Computed values

| Crystal | Case | Theory | Remark | Result |
|---|---|---|---|---|
| WCl5 adsorbed on bare Co(0001) | coverage 1.19 per nm², intact | r2SCAN+rVV10 | - | Bader charge on the adsorbate (net, positive for electron loss) -1.14 e; change in work function on adsorption (ΔΦ) 0.35 eV; unsigned net spin moment of the adsorbate by Hirshfeld population analysis 1.55 μB |
| SiH2(NHtBu)2 adsorbed on Ru(0001), with a quarter layer of O in hcp hollows (2×2) | intact molecule, surface coverage 0.57 nm^-2 | r2SCAN+rVV10 | at best metastable, as a reacted form is lower in r2SCAN+rVV10 | Bader charge on the adsorbate (net, positive for electron loss) 0.20 e; change in work function on adsorption (ΔΦ) -0.80 eV |
| Mo((CH3)3CN)2 adsorbed on Mo(110) | - | rev-vdW-DF2 | a ligand is bound by another atom than usual | Bader charge on the adsorbate (net) -1.57 e; work function change upon adsorption at one adsorbate per 1.75 nm² -1.14 eV; upper end of the adsorbate's harmonic vibrational spectrum 3001 cm-1 |
| atomic fluorine adsorbed on the Si(100)-(2×1) surface with one OH and one H per dimer, all OH groups on the same side of the dimer row | adsorbate surface density 0.85 × 10¹⁸ m⁻² | r2SCAN+rVV10 | a bond of the surface opens; some Bader basins are ill defined | Bader charge on the adsorbate (net, positive for electron loss) -0.90 e |
| SiClF adsorbed on Si-terminated Mo5Si3(110) | - | rev-vdW-DF2 | - | Bader charge on the adsorbate (net) -0.22 e; work function change upon adsorption at one adsorbate per 1.01 nm² 0.51 eV; upper end of the adsorbate's harmonic vibrational spectrum 804 cm-1 |
| C2 adsorbed on the Rh(211) surface | - | rev-vdW-DF2 | - | Bader charge on the adsorbate (net) -0.65 e; work function change upon adsorption at one adsorbate per 1.07 nm² 0.14 eV; upper end of the adsorbate's harmonic vibrational spectrum 1251 cm-1 |
| SiH4 on fluorinated cubic bixbyite Y2O3(111) with F_br at 3.1 nm⁻² | intact molecule, surface coverage 0.52 nm^-2 | r2SCAN+rVV10 | - | Bader charge on the adsorbate (net, positive for electron loss) 0.04 e; VL shift upon adsorption 0.41 eV |
| AlCl3 adsorbed on the clean Au(111) surface | intact molecule, surface coverage 0.86 nm^-2 | r2SCAN+rVV10 | the real surface's reconstruction is left out | Bader charge on the adsorbate (net, positive for electron loss) 0.08 e; change in work function on adsorption (ΔΦ) 0.57 eV |
| RuCp2 adsorbed on amorphous SiO2 with 4.1 OH per nm² | intact molecule, surface coverage 0.69 nm^-2 | r2SCAN+rVV10 | one small patch, and a learned potential made the glass; the surface is metastable, as it has a lower form | Bader charge on the adsorbate (net, positive for electron loss) 0.11 e; VL shift upon adsorption -0.31 eV |
| ZnEt2 adsorbed on β-Si3N4(0001) with 6.0 OH and 6.0 NH per nm² | intact molecule, surface coverage 0.67 nm^-2 | r2SCAN+rVV10 | the surface is metastable, as it has a lower form | Bader charge on the adsorbate (net, positive for electron loss) 0.02 e; VL shift upon adsorption -0.34 eV |
| N2H4/TiN(100), clean surface | intact molecule, surface coverage 0.86 nm^-2 | r2SCAN+rVV10 | the program warned about an electronic state | Bader charge on the adsorbate (net, positive for electron loss) 0.01 e; change in work function on adsorption (ΔΦ) -0.84 eV |
| SiH3Cl on an amorphous Al2O3 film surface with [OH] = 7.2 nm⁻² | intact molecule, surface coverage 0.90 nm^-2 | r2SCAN+rVV10 | one small patch, and a learned potential made the glass; the surface is metastable, as it has a lower form; a bond of the surface opens | Bader charge on the adsorbate (net, positive for electron loss) 0.02 e; VL shift upon adsorption 0.24 eV |
| atomic C adsorbed on Si-terminated hexagonal MoSi2(10-11) | - | rev-vdW-DF2 | - | Bader charge on the adsorbate (net) -2.34 e; work function change upon adsorption at one adsorbate per 1.07 nm² -0.19 eV; upper end of the adsorbate's harmonic vibrational spectrum 742 cm-1 |
| CH3NH adsorbed on the W(110) surface | - | rev-vdW-DF2 | - | Bader charge on the adsorbate (net) -0.51 e; work function change upon adsorption at one adsorbate per 1.14 nm² -0.49 eV; upper end of the adsorbate's harmonic vibrational spectrum 3319 cm-1 |
| Ta(N(CH3)2)(NH3) adsorbed on N-terminated ε-TaN(10-11) | - | rev-vdW-DF2 | - | Bader charge on the adsorbate (net) 0.99 e; work function change upon adsorption at one adsorbate per 1.12 nm² -1.34 eV; upper end of the adsorbate's harmonic vibrational spectrum 3437 cm-1 |
| cyclo[CH(SiI)CHCHCHCH]* on Si-terminated Mo3Si(110) | - | rev-vdW-DF2 | - | Bader charge on the adsorbate (net) -1.46 e; work function change upon adsorption at one adsorbate per 1.35 nm² -0.16 eV; upper end of the adsorbate's harmonic vibrational spectrum 3005 cm-1 |
| BHOCH(CH2N(CH3)2)(CH3)* on Ni(111) | - | rev-vdW-DF2 | - | Bader charge on the adsorbate (net) 0.00 e; work function change upon adsorption at one adsorbate per 0.85 nm² -1.44 eV; upper end of the adsorbate's harmonic vibrational spectrum 3063 cm-1 |
| SiHF2 adsorbed on CsCl-type RuSi(110) with Ru/Si termination | - | rev-vdW-DF2 | - | Bader charge on the adsorbate (net) 0.05 e; work function change upon adsorption at one adsorbate per 0.97 nm² 0.43 eV; upper end of the adsorbate's harmonic vibrational spectrum 1703 cm-1 |
| HfCl4 adsorbed on diamond(100)-(2×1), with one H on each dimer atom | coverage 0.99 per nm², intact | r2SCAN+rVV10 | - | Bader charge on the adsorbate (net, positive for electron loss) -0.01 e; VL shift upon adsorption 0.04 eV |
| TiCl adsorbed on Al-terminated γ-TiAl(110) | - | rev-vdW-DF2 | - | Bader charge on the adsorbate (net) 0.33 e; work function change upon adsorption at one adsorbate per 1.37 nm² 0.51 eV; upper end of the adsorbate's harmonic vibrational spectrum 418 cm-1 |
| MoO(HCl)(NH2)Cl adsorbed on Mo/N-terminated β-Mo2N(001) | - | rev-vdW-DF2 | some starts fell apart, so it may be short-lived | Bader charge on the adsorbate (net) -0.86 e; work function change upon adsorption at one adsorbate per 1.08 nm² -0.40 eV; upper end of the adsorbate's harmonic vibrational spectrum 3423 cm-1 |
| PH2* on Al/Ni-terminated NiAl(110) | - | rev-vdW-DF2 | - | Bader charge on the adsorbate (net) -0.30 e; work function change upon adsorption at one adsorbate per 0.94 nm² -0.29 eV; upper end of the adsorbate's harmonic vibrational spectrum 2258 cm-1 |
| Ta(CH3)Cl4/Al3Ta(110) (Al-terminated) | - | rev-vdW-DF2 | - | Bader charge on the adsorbate (net) -1.78 e; work function change upon adsorption at one adsorbate per 1.4 nm² 0.55 eV; upper end of the adsorbate's harmonic vibrational spectrum 3021 cm-1 |
| SiCl4/TaC(100), clean surface | intact molecule, surface coverage 0.78 nm^-2 | r2SCAN+rVV10 | - | Bader charge on the adsorbate (net, positive for electron loss) -0.30 e; change in work function on adsorption (ΔΦ) 0.48 eV |
| Pt(MeCp)Me3 adsorbed on Si0.5Ge0.5(100), with OH on each dimer's Si and H on its Ge, on alternate sides of the row | intact molecule, surface coverage 0.82 nm^-2 | r2SCAN+rVV10 | one random arrangement of the alloy | Bader charge on the adsorbate (net, positive for electron loss) 0.02 e; VL shift upon adsorption -0.34 eV |
| CHCHCHC adsorbed on the Si-terminated C54 TiSi2(111) surface | - | rev-vdW-DF2 | the surface itself rearranges | Bader charge on the adsorbate (net) -2.52 e; work function change upon adsorption at one adsorbate per 1.36 nm² -0.22 eV; upper end of the adsorbate's harmonic vibrational spectrum 3077 cm-1 |
| ZrCl4 adsorbed on an amorphous HfO2 surface carrying 6.7 F per nm² | intact molecule, surface coverage 0.84 nm^-2 | r2SCAN+rVV10 | one small patch, and a learned potential made the glass; the surface is metastable, as it has a lower form; a bond of the surface opens | Bader charge on the adsorbate (net, positive for electron loss) 0.03 e; VL shift upon adsorption 0.37 eV |
| CH3C(CH2)NCCHN* on Al/Co-terminated CoAl(110) | - | rev-vdW-DF2 | - | Bader charge on the adsorbate (net) -2.64 e; work function change upon adsorption at one adsorbate per 0.91 nm² -0.66 eV; upper end of the adsorbate's harmonic vibrational spectrum 3027 cm-1 |
| benzene adsorbed on hydroxylated monoclinic ZrO2(-111), with 4.5 bridging OH per nm² | intact molecule, surface coverage 0.75 nm^-2 | r2SCAN+rVV10 | - | Bader charge on the adsorbate (net, positive for electron loss) 0.02 e; VL shift upon adsorption -0.14 eV |
| atomic O adsorbed on GaN(0001), with three F for every four top Ga atoms | adsorbate surface density 0.95 × 10¹⁸ m⁻² | r2SCAN+rVV10 | the slab has an unscreened polarization field; a bond of the surface opens | Bader charge on the adsorbate (net, positive for electron loss) -0.84 e; VL shift upon adsorption -0.50 eV; unsigned net spin moment of the adsorbate by Hirshfeld population analysis 0.00 μB |
| O2 adsorbed on amorphous InGaZnO4 with 6.9 OH per nm² | coverage 0.86 per nm², intact | r2SCAN+rVV10 | one small patch, and a learned potential made the glass; the surface is metastable, as it has a lower form | Bader charge on the adsorbate (net, positive for electron loss) -0.04 e; VL shift upon adsorption 0.07 eV; unsigned net spin moment of the adsorbate by Hirshfeld population analysis 1.95 μB |
| GeCl4 adsorbed on bare CoSi2(111), ending in a Si-Co-Si trilayer | coverage 0.91 per nm², intact | r2SCAN+rVV10 | at best metastable, as a reacted form is lower in r2SCAN+rVV10 | Bader charge on the adsorbate (net, positive for electron loss) -0.05 e; change in work function on adsorption (ΔΦ) -0.10 eV |